PtTa (P4/nmm), ε<sub>biax</sub> = -3% in the (100) plane / PBEsol+SOC / density of electronic states g(E) within roughly 0.2 eV on either side of the Fermi level: 0.517 states/eV per atom / Fermi velocity averaged over the Fermi surface: 5.075 10⁵ m/s
Te<sub>2</sub>Ti (P6<sub>3</sub>/mmc) / rVV10 / density of electronic states g(E) within roughly 0.2 eV on either side of the Fermi level: 0.837 states/eV per atom
SrLaAgIn (F-43m) / HSE06 / density of electronic states g(E) within roughly 0.2 eV on either side of the Fermi level: 0.647 states/eV per atom / Fermi velocity averaged over the Fermi surface: 4.402 10⁵ m/s / modulus of rigidity (Hill average): 19.00 GPa / Hill Young's modulus E<sub>H</sub>: 49.16 GPa / elastic constant C<sub>11</sub>: 54.20 GPa / elastic constant C<sub>12</sub>: 32.51 GPa
Ag<sub>2</sub>NiSn (P4/mmm) / MS-B86bl / density of electronic states g(E) within roughly 0.2 eV on either side of the Fermi level: 0.471 states/eV per atom / Fermi velocity averaged over the Fermi surface: 6.988 10⁵ m/s
Au<sub>2</sub>Si (Cmcm) / HSE06 / density of electronic states g(E) within roughly 0.2 eV on either side of the Fermi level: 0.163 states/eV per atom / energy per atom referenced to the Fm-3m structure: -17.14 meV per atom
CaSnZn (P6<sub>3</sub>mc), 0.5 GPa / SG4 / density of electronic states g(E) within roughly 0.2 eV on either side of the Fermi level: 0.129 states/eV per atom
AuCu<sub>3</sub> (I4/mmm) / r2SCAN / density of electronic states g(E) within roughly 0.2 eV on either side of the Fermi level: 0.276 states/eV per atom / Fermi velocity averaged over the Fermi surface: 10.81 10⁵ m/s / polarization-averaged intraband plasma energy: 8.244 eV / basal-plane Drude plasma energy ħω_p: 8.011 eV / intraband plasma frequency ω<sub>p</sub> (E ∥ c): 8.691 eV / (ρλ)_avg over directions: 8.091 10⁻¹⁶ Ω m²
Ge<sub>2</sub>W (I4/mmm), ε<sub>biax</sub> = -1% in the (001) plane / r2SCAN+rVV10 / density of electronic states g(E) within roughly 0.2 eV on either side of the Fermi level: 0.212 states/eV per atom / Fermi velocity averaged over the Fermi surface: 4.761 10⁵ m/s / ΔE vs. the undeformed cell: 4.320 meV per atom / average in-plane stress (tensile positive): -4.599 GPa
AuLiSrZr (F-43m) / MS2 / density of electronic states g(E) within roughly 0.2 eV on either side of the Fermi level: 0.874 states/eV per atom / Fermi velocity averaged over the Fermi surface: 2.355 10⁵ m/s
ZrRhPdCu (Pmmm) / LDA / density of electronic states g(E) within roughly 0.2 eV on either side of the Fermi level: 0.194 states/eV per atom / Fermi velocity averaged over the Fermi surface: 4.189 10⁵ m/s
BRu<sub>6</sub>Ti<sub>2</sub> (Fm-3m) / SCAN+rVV10 / density of electronic states g(E) within roughly 0.2 eV on either side of the Fermi level: 1.123 states/eV per atom
TiAuIn2 (P4/mmm), -3.6% uniaxial strain along [001] / rev-vdW-DF2 / density of electronic states g(E) within roughly 0.2 eV on either side of the Fermi level: 0.551 states/eV per atom / Fermi velocity averaged over the Fermi surface: 4.168 10⁵ m/s / ΔE vs. the undeformed cell: 7.169 meV per atom / σ<sub>uniaxial</sub> (tensile > 0): -3.051 GPa
NW<sub>2</sub> (P6<sub>3</sub>/mmc), +4.5% biaxial (10-10) strain at constant perpendicular cell length / r2SCAN / density of electronic states g(E) within roughly 0.2 eV on either side of the Fermi level: 0.588 states/eV per atom / ΔE vs. the undeformed cell: 117.8 meV per atom / average in-plane stress (tensile positive): 30.89 GPa
Al<sub>2</sub>WZn (I-4m2), 5 GPa / rMS-RPBEl / density of electronic states g(E) within roughly 0.2 eV on either side of the Fermi level: 0.131 states/eV per atom
RuIrO4 (Cmmm) / r2SCAN+SOC / density of electronic states g(E) within roughly 0.2 eV on either side of the Fermi level: 0.454 states/eV per atom
BMg<sub>2</sub>Pt<sub>4</sub>Sc<sub>2</sub> (I4/mmm) / MGGAC / density of electronic states g(E) within roughly 0.2 eV on either side of the Fermi level: 0.414 states/eV per atom